First-principles data

[HSE06] RbScZnBrCl5 (space group P1): enthalpy of formation = -1.91 eV per atom
[r2SCAN] cubic Hf-Au-Al compound HfAuAl (space group No. 216): enthalpy of formation = -0.62 eV per atom
[HSE06] orthorhombic potassium lithium oxide (KLiO) (space group No. 64): enthalpy of formation = -1.43 eV per atom
[r2SCAN] rhombohedral cesium sodium lithium phosphide (CsNaLiP) (space group No. 160): enthalpy of formation = -0.49 eV per atom
[r2SCAN+SOC] Pt2CuZn (space group Pmmm): enthalpy of formation = -0.38 eV per atom
[MACE-MPA-0 (machine-learned potential)] monoclinic cesium silver oxide (CsAgO₂) (space group No. 15): enthalpy of formation = -0.80 eV per atom
[rVV10] trigonal ordered ReS₁.₂₅Se₀.₇₅ (space group No. 156): enthalpy of formation = -0.23 eV per atom
[r2SCAN] Ti3V3MoW2Co3 (space group Imm2): enthalpy of formation = -0.10 eV per atom
[LDA] tetragonal ordered CdS₀.₂₅Se₀.₂₅Te₀.₅ (space group No. 111): enthalpy of formation = -0.46 eV per atom
[PET-OMat-S (machine-learned potential)] cubic Ru-Cu-Al compound Ru₂CuAl (space group No. 225): enthalpy of formation = -0.07 eV per atom
[rVV10] Ti2Co3Al (space group Cmmm) (remark: doubtful: it includes the strain energy of another functional's geometry): enthalpy of formation = -0.51 eV per atom
[N12] Cd2Hg2SSe2Te (space group C2): enthalpy of formation = -0.31 eV per atom
[SevenNet-0 (machine-learned potential)] trigonal TaRu₄CN₄ (space group No. 156): enthalpy of formation = 0.16 eV per atom
[LDA] rhombohedral cobalt rhodium oxide (CoRh₃O₈) (space group No. 166) (remark: doubtful: it includes the strain energy of another functional's geometry): enthalpy of formation = -1.09 eV per atom
[PET-OMat-S (machine-learned potential)] tetragonal Mg-Hf-Bi compound MgHfBi (space group No. 129): enthalpy of formation = -0.20 eV per atom
[r2SCAN] orthorhombic Ag₂CdGeSe₂Te₂ (space group No. 42): enthalpy of formation = -0.27 eV per atom
[optB88-vdW] In3Al2P2As3 (space group Imm2): enthalpy of formation = -0.36 eV per atom
[r2SCAN] MgGa2Se4 (space group I-42m): enthalpy of formation = -0.92 eV per atom
[PBEsol] tetragonal titanium vanadium carbide (Ti₄VC₄) (space group No. 87): enthalpy of formation = -0.82 eV per atom
[MACE-MPA-0 (machine-learned potential)] Ag2SbGaO4 (space group P-3m1): enthalpy of formation = -1.01 eV per atom
[SevenNet-0 (machine-learned potential)] tetragonal Ca-Al-Zn compound CaAl₃Zn (space group No. 107): enthalpy of formation = -0.27 eV per atom
[r2SCAN] orthorhombic HRhTe₂ (space group No. 31) (remark: doubtful: it includes the strain energy of another functional's geometry): enthalpy of formation = -0.19 eV per atom
[HSE06] orthorhombic zirconium platinum silicide (ZrPtSi) (space group No. 62) (remark: doubtful: it includes the strain energy of another functional's geometry): enthalpy of formation = -1.34 eV per atom
[r2SCAN] tetragonal SrLa₂Te₂F₄ (space group No. 139): enthalpy of formation = -3.42 eV per atom